Within r²SCAN molecular dynamics, one impact of a neutral 50 eV Ar atom on bare TiN(100) (incident along the normal, on a line that passes 1.08 Å from N at the top and 1.12 Å from Ti 0.2 Å below the top, slab at 0 K, depths below the host's highest atom, negative above it) (remark: one trajectory, not a mean) is found to have a potential energy change at 0.8 fs of -0.03 eV, a potential energy change at 5 fs of -0.03 eV, a potential energy change at 9.2 fs of 0.18 eV, a potential energy change at 13.4 fs of 1.74 eV, a potential energy change at 17.8 fs of 9.00 eV and a potential energy change at 22.9 fs of 23.13 eV.
The recoil ejection of Cl from the surface of H-passivated Si(111) (initially one H per top-layer Si) with HCl added at a coverage of 3.5 nm⁻² (T = 0 K, cell area A = 1.15 nm², E_recoil = 4.271 eV, outward and ⊥ surface, outermost Cl bound to 1 surface Si, single trajectory) was studied in r²SCAN molecular dynamics, where its potential energy change at 10.65 fs equals 0.50 eV, its potential energy change at 23.34 fs equals 1.29 eV, its potential energy change at 38.74 fs equals 1.92 eV, its potential energy change at 71.74 fs equals 2.58 eV, its potential energy change at 124.54 fs equals 3.04 eV and its potential energy change at 210.34 fs equals 3.10 eV.
Within r²SCAN molecular dynamics, the recoil ejection of N from the surface of initially clean Cu(111) with 1.5 N atoms added per nm² (outermost surface N, 3-fold coordinated to Cu, one run after a 3.786 eV kick straight out along the normal, lateral cell area 0.66 nm², 0 K) is found to have a potential energy change at 7.93 fs of 1.29 eV, a potential energy change at 18.96 fs of 2.61 eV, a potential energy change at 34.93 fs of 3.14 eV, a potential energy change at 54.58 fs of 3.40 eV and a potential energy change at 82.65 fs of 3.57 eV.
The recoil ejection of HfF4 from the surface of fluorinated monoclinic HfO2(-111), with 18.3 F per nm², then modified (O replaced by 2 F: 2.3 per nm²) (kick along the outward normal to the group HfF4 as a whole with ligands that it shared with its neighbours, which has 3 Hf-F and 2 F-Hf bonds to the surface and whose Hf lies 1.52 Å below the highest atom, 1.31 nm² cell at 0 K, one trajectory after a recoil of 10.42 eV) was studied in r²SCAN molecular dynamics (remark: may be off, as the trajectory didn't conserve energy well), where its potential energy change at 286.74 fs equals 4.86 eV, its potential energy change at 398.74 fs equals 6.60 eV and its potential energy change at 436.27 fs equals 6.16 eV.
One impact of a neutral 50 eV Ar atom on clean Mo(110) (55° off-normal incidence, aimed along a line 1.28 Å from one top-layer Mo atom and 1.59 Å from another, substrate temperature 0 K, depths relative to the highest substrate atom, negative above it) was studied in r²SCAN molecular dynamics (remark: one trajectory, not a mean), where its potential energy change at 26 fs equals 2.36 eV, its potential energy change at 30.4 fs equals 9.29 eV, its potential energy change at 33.3 fs equals 12.45 eV, its potential energy change at 44.8 fs equals 5.29 eV, its potential energy change at 63.6 fs equals 5.32 eV and its potential energy change at 86.5 fs equals 4.68 eV.
Within r²SCAN molecular dynamics, one impact of a neutral 25 eV H atom on rearranged form of bare β-Si3N4(0001) (incident along the normal, on a line that passes 1.78 Å from N 0.8 Å below the top and 0.46 Å from Si 1.9 Å below the top, slab at 0 K, depths below the host's highest atom, negative above it) (remark: one trajectory, not a mean) is found to have a potential energy change at 5.2 fs of 8.22 eV, a potential energy change at 6.2 fs of 2.60 eV, a potential energy change at 10.2 fs of 2.76 eV, a potential energy change at 15.2 fs of 2.02 eV, a potential energy change at 20 fs of 1.19 eV and a potential energy change at 23.8 fs of 1.16 eV.
Within r²SCAN molecular dynamics, one impact of a neutral 25 eV Xe atom on Si0.5Ge0.5(100)-(2×1):Cl surface with one Cl bonded to each dimer atom (normal incidence, aimed 0.1 Å from the highest Si atom, on a line passing 0.64 Å from an Cl 1.9 Å above the top and 0.10 Å from an Si at the top, slab at 0 K, depths below the host's highest atom, negative above it) (remark: one trajectory, not a mean) is found to have a potential energy change at 654.9 fs of 10.37 eV.
Within r²SCAN molecular dynamics, the recoil ejection of Cl from the surface of initially clean Al(111) with 10.9 Cl atoms added per nm² (T = 0 K, cell area A = 0.83 nm², E_recoil = 6.867 eV, outward and ⊥ surface, outermost Cl bound to 1 surface Al, single trajectory) is found to have a potential energy change at 8.89 fs of 1.06 eV, a potential energy change at 19.15 fs of 2.41 eV, a potential energy change at 29.11 fs of 3.33 eV, a potential energy change at 43.26 fs of 4.18 eV, a potential energy change at 60.02 fs of 4.73 eV and a potential energy change at 79.07 fs of 4.97 eV.